Computed values

1. Ba2TiO4 in P21/c: HSE06 calculated widest gap near the Fermi level 5.794 eV, calculated gap between filled and empty levels 5.794 eV